Computed values

Zr2N (space group P-3m1), neutral interstitial carbon (C_i), supercell size: 27 atoms
functional: HSE12s
DOS near E_F (about ±0.4 eV): 0.519 states/eV per atom

Pb2Sb2O4ICl (space group Amm2)
functional: r²SCAN
cell volume per atom: 20.9 Å³/atom

InGaAl3P5 (space group Imm2)
functional: optPBE-vdW
remark: doubtful: it includes the strain energy of another functional's geometry
heat of formation: -0.55 eV atom⁻¹

YRh2PtB (space group P2/m), lanthanum substitutional on yttrium (La_Y), 1-in-6 replacement
functional: GGA-PBEsol
DOS near E_F (about ±0.4 eV): 0.151 states/eV per atom